Calculated properties

At the rev-vdW-DF2 level, solid Ru(C17H29)(CO)2H (C17H29 has SMILES CC(C)c1c[c-](C(C)C)c(C(C)C)c1C(C)C) (molecular solid, space group C2/c, 4 f.u. per primitive cell, ordered approximation to the disordered crystal) (remark: this method missed its lab check on differences between like compounds; this functional's sublimation energies depend on the pseudopotentials) shows a vibrationless sublimation energy Δ_subE at 0 K of 119.8 kJ mol⁻¹, an enthalpy of sublimation at 298 K of 115.3 kJ mol⁻¹, a crystal dissociation energy into unrelaxed monomers of 127.6 kJ mol⁻¹ and an intramolecular energy change on going from the crystal conformation to the relaxed gas-phase conformation of -7.8 kJ mol⁻¹.
According to r²SCAN with half a core hole, an O atom (neighbours Ga at 1.86 Å (which has 4 O), Zn at 1.92 Å (4 O), In at 2.15 Å (5 O); 2.91 Å from the defect) at an O vacancy (charge 0; the missing O was bonded to 3 In; nearest metals In at 1.7 Å, In at 2.0 Å, In at 2.3 Å, Ga at 3.0 Å and Ga at 3.5 Å) in a-InGaZnO (In:Ga:Zn = 3:2:1) (1 eV smearing, energy calibration from the experimental ZnO peak position) (remark: not checked against measurements; a learned potential made the glass) has an O K-edge σ_abs at peak 1 of 3 of 1.12 Mb, an oxygen K-edge photoabsorption cross section at peak 2 of 3 of 1.17 Mb and an O K-edge XANES peak cross-section (peak 3 of 3) of 0.57 Mb.
At the LAK on r²SCAN geometries level, the 90 O atoms in a-Ga-Zn-O (cation ratio Ga:Zn = 1:1) (non-defective cell, melt-quench realization 3) (remark: such values missed their lab check; a learned potential made the glass) shows an overall mean magnitude of the ¹⁷O NMR quadrupolar coupling C_Q of 3.95 MHz, an average absolute nuclear quadrupole coupling constant (C_Q) of ¹⁷O for the 63 sites with 3-fold metal coordination of 4.60 MHz and an average absolute nuclear quadrupole coupling constant (C_Q) of ¹⁷O for the 27 sites with 4-fold metal coordination of 2.43 MHz.
At the DFT-HSE06 level, a Ni-on-Hf substitution in hafnon (hafnium orthosilicate) (charge -2, spin 1, about C2v symmetry, nucleus: Ni with 6 O at 2.07 to 2.20 Å, part of the defect and with the most spin) (remark: transition-metal guests' couplings missed their lab check; the orbital term is left out, and may be large) shows a b(⁶¹Ni) (A∥ = a_iso + 2b) of 4.92 MHz.
According to DFT-r2SCAN, the B atom at the Cu/Ta2N coincidence interface with Cu(111) parallel to Ta-terminated trigonal Ta2N(0001) (most stable interstitial site, one solute atom per 0.72 nm², matched at 13:9 surface cells, rotated by 13.9°, Ta2N strained by -1.2% and -1.2%) (remark: not checked against measurements; an idealized interface, with no sites tried inside the Ta2N) has a segregation energy relative to an interstitial site in bulk Cu (negative = favorable segregation) of -1.14 eV.
According to DFT-r2SCAN, diffusion of the pair of substitutional B and a vacancy on Si sites along the coincidence interface of Si-terminated NiSi2(111) with O-terminated α-quartz SiO2(0001) (7:4 heterointerface supercell, azimuthal angle 19.1°, misfit strain of 2.4% and 2.4% accommodated in SiO2) (remark: this method missed its lab check; an idealized interface; a lower path may exist) has a migration activation energy Ea,m parallel to [-101] of 2.70 eV, a migration activation energy Ea,m parallel to [1-21] of 2.70 eV, a minimum migration barrier over directions, relative to the bulk value of 1.15 eV and a migration barrier in the easiest direction minus the bulk's, plus the segregation energy of 0.75 eV.
According to RPBE//rev-vdW-DF2, the reaction Ir(cod)(Cp)* → Ir(Cp)* + cod* on Ir(111) precovered with 5.6 CO per nm² (1.61 nm² cell, cod: 1,5-cyclooctadiene) (remark: the barrier may be too high, as the path starts above the reactants' lowest state; DFT didn't follow the whole path) has a TS energy vs. gas-phase reactant of 3.96 eV.
According to r²SCAN on HSE06 geometries, Co on Si's site in Si2N2O (Cmc21) (charge +1, spin 3, about C1 symmetry, nucleus: N with 2 Si at 1.75 to 1.76 Å and 1 Co at 1.91 Å, 1.91 Å from the atom with the most spin) (remark: in a test radical the isotropic part was over 25% off the all-electron value) has an a_iso(¹⁴N) of 13.1 MHz and a dipolar hyperfine coupling T of ¹⁴N (A∥ = A_iso + 2T) of 3.45 MHz.
According to BEEF-vdW on rev-vdW-DF2 geometries, an ordered monolayer of the phosphonic acid C12H11O3P (R-PO(OH)2 → RPO3H* + ½ H2, R = biphenyl-4-yl) on bare Al(111) substrate (remark: not checked against measurements; a thicker slab binds a little more weakly; a small difference, which magnifies errors; at one density or more, a proton has passed between the heads, so the equation gives their average form) has a reaction energy per additional molecule as coverage goes from 3.63 to 4.15 nm⁻² (negative if favourable) of -0.9 eV and a reaction energy per additional molecule as coverage goes from 4.15 to 4.84 nm⁻² (negative if favourable) of -0.9 eV.
At the harmonic transition-state theory on optB88-vdW//rev-vdW-DF2 level, the reaction NiCp(NO)* → Ni(cyclo[CCHCHCHCH])(NO)* + H* on Ni/Si-terminated NiSi(111) precovered with 2.6 N(CH3)2 per nm² (surface cell area 1.16 nm²) (remark: the same calculation in rev-vdW-DF2 missed its lab check on clean surfaces' barriers; the layer rearranges into a higher form than its reference, and a lower one may exist; a lower path may have been missed; may be too fast, as any rise to the separated fragments isn't counted) shows a log₁₀ of the reaction probability per gas-surface collision at 300 °C, without blocking by the layer of 0.0.
At the LAK on r²SCAN geometries level, substitutionally Br-doped w-CdS (P6_3mc), Br on 6.25% of the S sites, 1.2×10²¹ cm⁻³ (periodically repeated neutral impurity, at the pure host's r2SCAN+rVV10 lattice constants, SOC not included) (remark: the same calculation in HSE06 missed its lab check) shows a Drude effective mass in the c direction of the dopant-free host with the same number of electrons in rigid bands of 0.490 m₀ and a m*_opt ⊥ c (undoped host, rigid bands, same n) of 0.518 m₀.
According to ωB97M-V/C-PCM//B3LYP-D4, the aqueous cleavage of the Si-Ge bond of SiH2(GeH3)-GeH3 (a cluster model of SiGe) by F⁻ with NH4⁺ (3 further explicit waters, etchant at 1 mol/L, its parts already together, associative path) (remark: this method missed its lab check; no saddle was found, so a constrained structure stands in for it; in ωB97M-V/SMD it lies below a neighboring minimum, so is no barrier from that side) has a free energy of the second transition state (Si–Ge bond breaking) relative to the isolated reactants at 25 °C of 69.8 kJ mol⁻¹.
At the rev-vdW-DF2//r²SCAN+rVV10 level, the removal of one surface atom as Ge(g) on Ge(111) with 1 ML on-top H (one per top Ge) and 2.4 O/nm² adsorbed (1.25 nm² surface cell) (remark: not checked against measurements; an upper bound) shows a lowest-energy removal cost among the sites examined, any ligands taken off the surface of 5.07 eV.
According to optB88-vdW//rev-vdW-DF2, Al atom adsorbed on Rh(111) at an Al precoverage of 11.4 nm⁻² (surface cell area 1.57 nm²) (remark: the same calculation in rev-vdW-DF2 missed its lab check on clean surfaces; the surface itself rearranges; the layer has a lower arrangement that the search missed; the search may have missed a lower arrangement of the layer) has a formation energy with respect to Al(s) of -0.79 eV.
According to B3LYP-D4/C-PCM, the second transition state in the aqueous cleavage of the Ge-Ge bond of Ge(OH)3-GeH3 (a cluster model of germanium) by F⁻ with NH4⁺ (3 further explicit waters, etchant at 1 mol/L, its parts already together, associative path; at this point: Ge-Ge breaks) has a Ge-Ge bond distance (bond to the leaving group) of 3.621 Å and an absolute value of the imaginary frequency of 45 1/cm.
According to DFT-r2SCAN, a pair made of a Si-on-Ga substitution and a Zn-on-Ga substitution in ZB gallium(III) arsenide (charge 0, Cs symmetry, local vibrational mode: the 3rd highest of 3) has a harmonic vibrational frequency of 367 1/cm, a harmonic vibrational frequency (64-site supercell, single k-point) of 370 1/cm and a harmonic wavenumber for ²⁸Si → ³⁰Si isotopic substitution at the Si atom of the defect of 357 1/cm.
According to r²SCAN+rVV10, a Cl atom (bonded to Zr, and to Co of the surface; one of 2 alike) of intact adsorbed ZrCl4 on bare Co(0001) (coverage 1.19 per nm²) has a Cl–Zr bond length of 2.49 Å, an interatomic distance of the Cl-Co bond (adsorbate to substrate) of 2.49 Å and a vertical distance above the highest heavy atom of the adsorbate-free surface of 2.6 Å.
According to DFT-r2SCAN, a Zn atom (bonded to 5 O; 3.69 Å from the defect) at an O vacancy holding two H (charge +2; as one H on metal and a hydroxyl; the missing O was bonded to 4 In; nearest metals In at 2.1 Å, In at 2.3 Å, In at 2.3 Å, In at 2.6 Å and Ga at 3.5 Å) in a-InGaZnO (In:Ga:Zn = 3:1:2) (remark: such values missed their lab check; a learned potential made the glass) has a ⁶⁷Zn quadrupolar coupling constant C_Q of 18.0 MHz and a η (EFG) of 0.28.
At the RPBE level, cubic copper iodide (F-43m, #216) shows a lattice constant a of 6.190 Å.
According to PBEsol ΔSCF on r²SCAN+rVV10 geometries, a C atom (in a molecule with no bond to the surface; bonded to 4 C) of intact adsorbed dicobalt hexacarbonyl tert-butylacetylene on hydroxylated α-Al2O3(0001) (15.3 bridging OH/nm²) (adsorption density 0.73 nm⁻²) (remark: its lab check passed, but had no case like this) has a C 1s BE (vs. E_vac of the adsorbate-free surface, one-point calibration to experiment) of 290.40 eV.
According to r²SCAN+rVV10, the reaction Pd(hfac)2* → Pd vacancy + Pd(hfac)2(g) at a top Pd atom (originally bonded to 4 Cl) on α-PdCl2(110) (1.55 nm² cell) (remark: not checked against measurements; a state may be metastable) has a desorption energy of the etching product of 1.85 eV.
At the ωB97M-V/C-PCM//B3LYP-D4 level, H3O⁺-assisted cleavage of the Sc–O bond by HF in water for the ScCl2(H2O)-OSc(OH)2(H2O) cluster model of Sc2O3 (microsolvated by 3 additional H2O, c(preassociated etchant) = 1 mol/L, entering ligand first adds to the metal center) (remark: this method missed its lab check; includes the metal's uptake of water; the metal may hold too few waters; forms with a further bridge, which can be much lower, were left out) shows a G_rel of the reactant complex (RC) at 25 °C, with the infinitely separated reactants set to zero of -213.2 kJ mol⁻¹, an activation free energy from the separated reactants to the first transition state (Sc–F bond formation) at 25 °C of -188.3 kJ mol⁻¹, a free energy at 25 °C of the intermediate with the bond unbroken and a new non-aqua ligand on the metal centre, relative to the isolated reactants of -240.9 kJ mol⁻¹, a free energy of the second transition state (Sc–O bond breaking) relative to the isolated reactants at 25 °C of -205.2 kJ mol⁻¹ and a relative Gibbs energy of the post-reaction complex (25 °C, separated reactants as zero) of -241.5 kJ mol⁻¹.
According to HISS, an As vacancy in the interfacial region between Al2O3 and the In-terminated InAs(001) substrate (8.2 Å into the InAs from interface 2, the lower cation-terminated (001) face of InAs against Al2O3, at a site bonded to 4 In, Fermi level at the VBM of InAs, against grey As) (remark: one site in one model; not checked against measurements) has an E_f (q = +3) of 2.12 eV, an E_f (q = +2) of 2.54 eV, an E_f (q = +1) of 2.45 eV, an E_f (q = 0) of 3.39 eV and an E_f (q = -1) of 4.15 eV.
At the r²SCAN ΔSCF on r²SCAN+rVV10 geometries level, a surface O atom (bonded to 3 Hf, and to C of the adsorbate; 1.0 Å below the adsorbate-free surface's top heavy atom) beside intact adsorbed COS on hydroxylated monoclinic HfO2(-111), with 2.3 terminal OH and 2.3 bridging OH per nm² (coverage 0.76 per nm²) (remark: its lab check passed, but had no case like this; at best metastable, as a reacted form is lower) shows an O 1s BE (vs. E_vac of the adsorbate-free surface, one-point calibration to experiment) of 537.42 eV, a XPS chemical shift of O 1s from the substrate component of 2.21 eV, an initial-state contribution to the O 1s core-level shift relative to the substrate peak of 1.69 eV and a final-state contribution to the O 1s core-level shift relative to the substrate peak of 0.52 eV.